| Compound | Space group | Functional | Energy relative to the Fmmm structure [meV/atom] | Hole mass (harmonic mean over directions) [m_e] |
|---|---|---|---|---|
| YTaN2O | P3221, No. 154 | PBEsol | -1.68 | 0.695 |